Computed values

Crystal & Symmetry & Method & CBM effective mass [m_0] \\
\hline
AgAlSiSe4 & I-4 & DFT-r2SCAN & 0.23 \\